Compound & System & Functional & Remark & Segregation energy from a substitutional site in bulk WSi2 (negative if bound) [eV] \\
\hline
Cu substituting for W at the (114)[1-10] symmetric tilt grain boundary in C11b WSi2 & substituting for W 2.5 Å from the boundary plane, one solute atom per 0.82 nm² & r²SCAN & not checked against measurements & -0.68 \\
As substituting for Si at the tetragonal WSi2(110)/Ti-terminated TiN(111) coincidence interface & substitution at the most compressed Si site, coverage one solute per 0.71 nm², 4 and 9 surface cells matched, relative rotation 0.2°, TiN strained 1.2% and 0.4% & r²SCAN & not checked against measurements; an idealized interface, with no sites tried inside the TiN & -0.55 \\